DFT results

compound & symmetry & theory & volume [Å³/atom] \\
\hline
monoclinic CoPbF4 & C2/m & r2SCAN & 14.8 \\